We ran rVV10 on trigonal InAu3 (P-3m1) (remark: doubtful) and found that its electronic DOS in a window of about ±0.2 eV centered on the Fermi energy is 0.303 states/eV per atom.
When hexagonal ReWTe4 (P-6m2) (at 1.5 GPa) is calculated with DFT-r2SCAN, the electronic DOS in a window of about ±0.2 eV centered on the Fermi energy is 0.567 states/eV per atom.
When hexagonal ZrN (P63/mmc) (uniaxial strain ∥ [0001]: +0.5%) is calculated with LDA+SOC, the electronic DOS in a window of about ±0.2 eV centered on the Fermi energy is 0.390 states/eV per atom and the mean magnitude of the group velocity on the Fermi surface is 4.548 10⁵ m/s.
When orthorhombic VRuO4 (Cmmm) is calculated with revPBE, the electronic DOS in a window of about ±0.2 eV centered on the Fermi energy is 0.568 states/eV per atom.
We ran DFT-PBEsol on orthorhombic PtIr7 (Cmmm) ((010) in-plane biaxial strain of -1.2%) and found that its electronic DOS in a window of about ±0.2 eV centered on the Fermi energy is 0.950 states/eV per atom, its E(ε) − E(0) is 8.306 meV atom⁻¹ and its avg. in-plane stress (+ = tension) is -8.112 GPa.
We ran DFT-r2SCAN on cubic CdZr3 (Pm-3m) (in the unit cell of Zr3Al) and found that its electronic DOS in a window of about ±0.2 eV centered on the Fermi energy is 0.828 states/eV per atom and its mean magnitude of the group velocity on the Fermi surface is 3.130 10⁵ m/s.
When trigonal TiZrHfSe6 (P3m1) is calculated with SCAN (remark: doubtful), the electronic DOS in a window of about ±0.2 eV centered on the Fermi energy is 0.387 states/eV per atom.
We ran DFT-PBEsol on Ti2CoCu (P4mm) and found that its electronic DOS in a window of about ±0.2 eV centered on the Fermi energy is 1.047 states/eV per atom, its mean magnitude of the group velocity on the Fermi surface is 2.042 10⁵ m/s, its DOS spin polarization near EF is -23.80 %, its maximum atom-resolved spin moment is 0.623 μ_B, its direction-averaged Drude plasma frequency is 3.331 eV and its intraband plasma frequency ωp (E ∥ ab) is 3.258 eV.
We ran GFN1-xTB (tight binding) on trigonal PbSi4C3Ge2 (P3m1) (in the unit cell of SnSi4C3Ge2) and found that its electronic DOS in a window of about ±0.2 eV centered on the Fermi energy is 0.185 states/eV per atom.
We ran DFT-PBEsol on tetragonal GaFe3Mn3Ge (P4mm) ((001) in-plane biaxial strain of +1.5%) and found that its electronic DOS in a window of about ±0.2 eV centered on the Fermi energy is 0.761 states/eV per atom, its DOS spin polarization near EF is 26.69 % and its maximum atom-resolved spin moment is 2.121 μ_B.
When tetragonal InGaNSb (P4/mmm) is calculated with DFT-PBE, the electronic DOS in a window of about ±0.2 eV centered on the Fermi energy is 0.577 states/eV per atom and the mean magnitude of the group velocity on the Fermi surface is 6.556 10⁵ m/s.
When trigonal HfTe2 (P-3m1) (uniaxial strain ∥ [0001]: -1.2%) is calculated with DFT-r2SCAN, the electronic DOS in a window of about ±0.2 eV centered on the Fermi energy is 0.220 states/eV per atom and the mean magnitude of the group velocity on the Fermi surface is 4.675 10⁵ m/s.